Simulation summary

a V_O–H pair near the orthorhombic HfO2(100)/amorphous SiO2 heterointerface (0.3 Å into the orthorhombic HfO2 from interface 1) was studied in r²SCAN (remark: one site in one model; the passivant doesn't stay bonded at the defect; its depth differs with its charge; this method missed its lab check), where its r(O-H) at charge +3 equals 0.969 Å, its harmonic wavenumber of the O-H stretching vibration for charge state +3 equals 3686 1/cm, its anharmonic O-H stretch LVM frequency, charge state +3 equals 3499 1/cm, its harmonic O–D stretching frequency, charge state +3 equals 2684 1/cm and its anharmonic O–D stretching-mode wavenumber (q = +3) equals 2584 1/cm.